DFT results

When a PtCuAl₄(100) slab (space group I422) (9.2 Å thick film) is calculated with DFT (PBE), the surface energy is 1.28 J/m2. When an orthorhombic NiGe(010) slab (space group Pnma) (5.2 Å thick film) is calculated with PET-OMAD-S (machine-learned potential), the surface energy is 1.65 J/m2. We ran PET-OMat-S (machine-learned potential) on a chalcopyrite CuAlTe₂(110) slab (4.2 Å thick film) and found that its surface energy is 0.28 J/m2. We ran PBEsol+D3(BJ) on the (110) surface of cubic K3Sb (space group Fm-3m) (17.4 Å film) (remark: doubtful: it includes the strain energy of another functional's geometry) and found that its surface energy is 0.47 J/m2. We ran PET-OMat-S (machine-learned potential) on the (11-20) surface of Al3PAs2 (space group P3m1) (8.0 Å film) and found that its surface energy is 0.74 J/m2. When a chalcopyrite CuInSe₂(110) slab (10.2 Å thick film) is calculated with r2SCAN meta-GGA (remark: doubtful: it includes the strain energy of another functional's geometry), the surface energy is 0.41 J/m2. We ran DFT (PBE) on a Ga₃SbS₄(100) slab (space group I4/mmm) (8.2 Å thick film) and found that its surface energy is 0.16 J/m2. When a LaCuSb₂(100) slab (space group P4/nmm) (8.7 Å thick film) is calculated with r2SCAN+rVV10 (remark: doubtful: it includes the strain energy of another functional's geometry), the surface energy is 1.01 J/m2. When a WRu(112̄0) slab (space group R3̄m) (8.3 Å thick film) is calculated with PET-OMat-S (machine-learned potential), the surface energy is 2.66 J/m2. When a MnNiAlSi(110) slab (space group F4̄3m) (6.0 Å thick film) is calculated with MACE-MPA-0 (machine-learned potential), the surface energy is 1.24 J/m2. We ran r2SCAN meta-GGA on the (001) surface of Zr2N (space group P42/mnm) (4.9 Å film) (remark: doubtful: it includes the strain energy of another functional's geometry) and found that its surface energy is 2.32 J/m2. When the (010) surface of HfPdSi (space group Pnma) (7.7 Å film) is calculated with SevenNet-0 (machine-learned potential), the surface energy is 1.81 J/m2. When a WGeSi(110) slab (space group I4mm) (11.6 Å thick film) is calculated with DFT (PBE), the surface energy is 1.96 J/m2. We ran DFT (PBEsol) on a CsRbO₂(100) slab (space group Imm2) (10.5 Å thick film) and found that its surface energy is 0.39 J/m2. We ran DFT (PBE) on a HfGeO₄(001) slab (space group I4₁/a) (5.3 Å thick film) and found that its surface energy is 0.89 J/m2. When a SrPtGe₃(100) slab (space group I4mm) (6.7 Å thick film) is calculated with r2SCAN meta-GGA (remark: doubtful: it includes the strain energy of another functional's geometry), the surface energy is 0.79 J/m2.